Calculated properties

Compound	Space group	Theory	Rise of the phonon-limited resistivity with temperature at 300 K in r2SCAN, with any correction for spin-orbit coupling [% per K]
Ag<sub>2</sub>AsCuTe<sub>4</sub>	I-42m	Ziman's formula (on r2SCAN's electron-phonon coupling, with PBEsol's spin-orbit correction)	0.341